Computed values

2H-WSe2 (space group P6_3/mmc) (at a (0001) biaxial strain of +0.8%) was studied in PBE+D3(BJ), where its calculated largest spacing between adjacent energy levels near the Fermi level equals 0.855 eV and its calculated energy gap between occupied and unoccupied states equals 0.855 eV. As measured, unstrained WSe2 (2H, P63/mmc) has a band gap of 1.2 eV (bulk, indirect). Within HSE06@PBE, alpha-B (space group R-3m) is found to have a calculated largest spacing between adjacent energy levels near the Fermi level of 2.062 eV and a calculated energy gap between occupied and unoccupied states of 2.062 eV. Experiment gives B (β, R-3m) a band gap of 1.53 eV (direct).